Simulation summary

Within HSE06+D3, a nanosheet of NaH$_{3}$O$_{2}$ (space group Pbca, orthorhombic) (2 layers) is found to have an E$_{vac}$ − E$_{VBM}$ of 6.63 eV.